{"compound": "diamond cubic Si", "space_group": "Fd-3m", "system": "interstitial vanadium (V, which isn't a vacancy), charge +2, spin 3/2, about Td symmetry, nucleus: V with 10 Si at 2.47 to 2.76 Å, part of the defect and with the most spin", "method": "PBEsol on HSE06 geometries", "remark": "not checked against measurements", "C_Q(⁵¹V) [MHz]": 0.00}